Zr_Ni defect at a site 3.4 Å under the (100) surface of ferromagnetically ordered Ni; rev-vdW-DF2 (remark: this method missed its lab check on pure metals); substitution energy (Zr taken from solid Zr, Ni returned to ferromagnetic solid Ni): -0.97 eV; segregation energy (from the like site 5.2 Å deep, negative if this site is favored): 0.00 eV
Pd_Ti defect at a depth of 2.8 Å in Si/Ti-terminated C54-TiSi2(131), indices refer to a cell with a < b < c; RPBE on rescaled rev-vdW-DF2 geometries (remark: the same calculation in rev-vdW-DF2 missed its lab check on pure metals); substitution energy (Pd taken from solid Pd, Ti returned to solid Ti): 1.37 eV; segregation energy (from the like site 4.6 Å deep, negative if this site is favored): 0.24 eV
substitutional Ru on the Ta site 0.6 Å below the N-terminated ε-TaN(10-11) surface; rev-vdW-DF2 (remark: this method missed its lab check on pure metals); substitution energy (Ru taken from solid Ru, Ta returned to solid Ta): 2.08 eV; segregation energy (from the like site 3.7 Å deep, negative if this site is favored): -2.23 eV
Rh_Ni substitutional defect 0.7 Å beneath the Ni-terminated (100) surface of δ-Ni2Si, axis convention b < a < c; rev-vdW-DF2 (remark: this method missed its lab check on pure metals; the clean slab may be magnetic); substitution energy (Rh taken from solid Rh, Ni returned to ferromagnetic solid Ni): -0.12 eV
Pt in place of one Si atom 2.6 Å below the Si/Ti-terminated Ti5Si3(0001) surface; r2SCAN+rVV10 on rescaled rev-vdW-DF2 geometries (remark: the same calculation in rev-vdW-DF2 missed its lab check on pure metals; the slab may have a lower magnetic state); substitution energy (Pt taken from solid Pt, Si returned to solid Si): 0.12 eV; segregation energy (from the like site 5.1 Å deep, negative if this site is favored): -0.32 eV
Pt on Ru's site in amorphous Ru80P20, mean over sites; PBEsol on r2SCAN geometries (remark: not checked against measurements; a learned potential made the glass); substitution energy (against bulk Pt and bulk Ru): -0.17 eV
W_Al in NiAl(100) (Al termination, depth 2.9 Å); RPBE on rescaled rev-vdW-DF2 geometries (remark: the same calculation in rev-vdW-DF2 missed its lab check on pure metals; the clean slab may be magnetic); substitution energy (W taken from solid W, Al returned to solid Al): 2.27 eV
Si-terminated hexagonal MoSi2(10-11) with Hf in place of one Si atom 4.5 Å below the surface; BEEF-vdW on rescaled rev-vdW-DF2 geometries (remark: the same calculation in rev-vdW-DF2 missed its lab check on pure metals); substitution energy (Hf taken from solid Hf, Si returned to solid Si): 1.46 eV
Sb in place of one Si atom 3.3 Å below the Ni/Si-terminated NiSi(010) surface, axes b < a < c; RPBE on rescaled rev-vdW-DF2 geometries (remark: the same calculation in rev-vdW-DF2 missed its lab check on pure metals); substitution energy (Sb taken from gaseous SbH3 minus 3/2 H2, Si returned to solid Si): 0.46 eV; segregation energy (from the like site 5.0 Å deep, negative if this site is favored): -0.09 eV
substitutional Ga at a top-layer Si site of the Si-terminated ZrSi2(021) surface, setting with b > a > c; BEEF-vdW on rescaled rev-vdW-DF2 geometries (remark: the same calculation in rev-vdW-DF2 missed its lab check on pure metals); substitution energy (Ga taken from gaseous GaH3 minus 3/2 H2, Si returned to solid Si): -1.31 eV; segregation energy (from the like site 5.6 Å deep, negative if this site is favored): -0.29 eV
one Br atom filling a single Si vacancy 5.0 Å beneath the Si/Ti-terminated (210) facet of TiSi, lattice parameters b < c < a; r2SCAN+rVV10 on rescaled rev-vdW-DF2 geometries (remark: the same calculation in rev-vdW-DF2 missed its lab check on pure metals); substitution energy (Br taken from gaseous HBr minus ½ H2, Si returned to solid Si): 3.27 eV
Rh substituting for one Si atom 2.1 Å beneath the Ru/Si-terminated (110) surface of CsCl-type RuSi; rev-vdW-DF2 (remark: this method missed its lab check on pure metals); substitution energy (Rh taken from solid Rh, Si returned to solid Si): 1.95 eV; segregation energy (from the like site 4.2 Å deep, negative if this site is favored): -0.21 eV